Simulation summary

Formula & Symmetry & Case & Functional & Mean atomic volume [Å^3/atom] \\
\hline
Al1 Cu1 Si1 Te4 & No. 82 & -2% biaxial strain in the (001) plane & DFT (PBEsol) & 28.1 \\